Simulation summary

## MgHgZn2S4 in P3m1, +2.4% biaxial strain in the (0001) plane, other dimensions held
PBE results
average nearest-neighbour interatomic distance: 2.436 Å
distance from mercury to the closest atom in its first coordination shell: 2.572 Å
distance from mercury to the furthest atom in its first coordination sphere: 2.603 Å

## CuAl3 in R-3m
LDA (VWN) results
remark: doubtful
DOS near EF (about ±0.2 eV): 0.414 states/eV per atom
mean carrier speed at the Fermi energy: 9.259 10⁵ m/s

## BaCaF4 in R-3m
SevenNet-0 (machine-learned potential) results
enthalpy of formation: -3.83 eV/atom

## Si, sheet
PBE results
average two-dimensional elastic modulus E2D: 70.02 N/m